Computed values

Na2Tl2Se5S (Cm) / LDA (remark: doubtful: it includes the strain energy of another functional's geometry) / energy of mixing from NaTlS3 and NaTlSe3 in the Cm structure 21.19 meV/atom